{"compound": "gas-phase reaction PH2(SMe) → PH + MeSH", "method": "PBE0-D3(BJ)", "remark": "not checked against measurements; the saddle lies below the separated products; the products need a change of spin", "activation enthalpy at 298 K (one step) [kJ/mol]": 214.5, "activation entropy at 298 K and 1 bar (one step) [J/(mol K)]": 7}
{"compound": "the gas-phase reaction Ni(acac)2 + HF → NiF(acac) + Hacac", "system": "acac: acetylacetonato", "method": "PBE0-D3(BJ)", "remark": "not checked against measurements; the saddle lies below the separated products; a ground state's spin is unsure; the products need a change of spin; the barrier from the reactants' complex may be much higher", "activation enthalpy at 298 K (one step, from separated reactants) [kJ/mol]": 28.9, "activation entropy at 298 K and 1 bar (one step, from separated reactants) [J/(mol K)]": -127}